DFT results

Q: What does r2SCAN+rVV10 give for NiS6F2 (space group C2/m)?
A: The Ni–F nearest-neighbor distance is 1.79 Å and the nearest-neighbour spacing d(S–S) is 2.02 Å.

Q: What does r²SCAN give for Bi6ZnO7(PO4)2 (space group C2)?
A: The compression modulus is 58 GPa.

Q: What does r2SCAN+U give for InVO2 (space group C2/m)?
A: The bulk resistivity times mean free path along the axis where the product is largest is 726 ×10⁻¹⁶ Ω m².

Q: What does r²SCAN give for BaPdAgSn2 (space group P4/nmm)?
A: The optical dielectric constant (real part, 633 nm) is -8.5 and the optical dielectric constant (imaginary part, 633 nm) is 11.